Calculated properties

Within MACE-MPA-0 (machine-learned potential), the (010) surface of Ge2SiC3 (Cm) (6.4 Å film) is found to have a specific surface energy of 0.85 J m⁻².
Within LDA, Zr at the Hf position (site 1 of 3) in Hf5NbC2N4 (P-3m1) (6.67% Zr-doped) is found to have a D(E) averaged from about 0.4 eV below to about 0.4 eV above EF of 0.266 states/eV per atom.
Within LDA, Sr2SeS (110) (P4/mmm) (15.5 Å thick film) is found to have a theoretical band gap of 2.43 eV.
Within PBEsol, In3GaTe2Se2 (100) (C2) (12.2 Å thick film) (remark: doubtful: the cells may differ in a second way, such as a distortion that only some of them made, so their differences needn't come from the stated change) is found to have a VBM depth below vacuum of 4.83 eV.
Within HSE06@PBE, ilmenite-type magnesium metastannate (0001) (19.0 Å thick film) is found to have a VBM depth below vacuum of 7.45 eV.
Mg2CdZnO4 (11-20) (P3m1) (6.6 Å thick film) was studied in PBE+D3 (remark: doubtful: it includes the strain energy of another functional's geometry), where its specific surface energy equals 1.40 J m⁻².
Y2TeO6 (R-3) was studied in PBEsol, where its lattice parameter along the a axis equals 5.963 Å and its c equals 15.03 Å.
Within r2SCAN, Pt6CoIrSi8 (Cm) is found to have a calculated density of 11.78 g/cm3, an average distance from each atom to its closest neighbor of 2.377 Å, a lattice parameter along the a axis of 10.94 Å, a unit-cell edge length b of 7.123 Å, a c of 5.955 Å and a lattice parameter β (conventional cell) of 90.12 °.
double perovskite MgLa2TiO6 (010) (11.3 Å thick film) was studied in PBE, where its specific surface energy equals 0.99 J m⁻².
Within PBEsol, a neutral P vacancy defect in SrCuP (P63/mmc) (24-atom supercell) is found to have a D(E) averaged from about 0.4 eV below to about 0.4 eV above EF of 0.264 states/eV per atom.
A film, in (100) orientation, of LaNi2Si2 (about 8 Å thick, orientation given in the ordered crystal's axes, with yttrium in place of the outermost lanthanum) was studied in RPBE, where its D(E) averaged from about 0.2 eV below to about 0.2 eV above EF equals 0.673 states/eV per atom.
SbAs3 (R3m) was studied in LDA (remark: doubtful: the cell and its end members may not have kept one structure), where its mixing energy relative to Sb and As in the R-3m structure equals 12.51 meV/atom.